Simulation summary

DFT (PBEsol) run on wurtzite ZnTe (space group P63mc) finished: cell parameter a = 4.281 Å, lattice constant c = 7.045 Å, volumetric mass density = 5.732 g/cc, mean nearest-neighbour distance = 2.627 Å, shortest Te–neighbor distance in the first coordination shell = 2.627 Å, maximum first-shell Te–neighbour separation r_max = 2.632 Å [experimental value: a = 4.31, c = 7.09 Å (hexagonal high-temperature form, high-temperature form, above 430 C); ZnTe (zincblende, F-43m): density = 5.636 g/cm³]
DFT (PBEsol) run on Hf1 O9 Sn2 Sr3 (space group P4/mmm, #123) (remark: doubtful: it includes the strain energy of another functional's geometry) finished: formation enthalpy = -2.64 eV/atom
SevenNet-0 (machine-learned potential) run on Fe1 Mn1 Ni9 Pt1 (space group Amm2, #38), -1.2% biaxial strain parallel to (001) finished: E_strain = 3.082 meV atom⁻¹, average in-plane stress (tensile positive) = -3.627 GPa
LDA (VWN) run on Ag1 Al5 (space group C2/m, #12) finished: calculated energy gap = 0.00 eV
GLLB-SC run on zinc-blende ZnSe (space group F-43m), -2.4% uniaxial strain along [110] finished: calculated energy gap = 2.24 eV [experimental value: unstrained ZnSe (F-43m): band gap = 2.7 eV (bulk)]
DFT-LDA run on C2 Si1 Ti1 (space group R3m, #160) finished: directional harmonic mean hole mass ⟨1/mh*⟩⁻¹ = 1.360 m₀
DFT (PBE) run on Co1 Mo1 Si2 (space group P4/mmm, #123) finished: volumetric mass density = 6.975 g/cc, mean nearest-neighbour distance = 2.537 Å, cell parameter a = 4.104 Å, lattice constant c = 2.984 Å, mean bond length between the Mo site and its 12 nearest neighbours = 2.658 Å
DFT (PBEsol) run on Al1 Ga1 N4 Y2 (space group Imma, #74), Imma ordering, 62% unlike pairs finished: V/N = 11.8 Å³/atom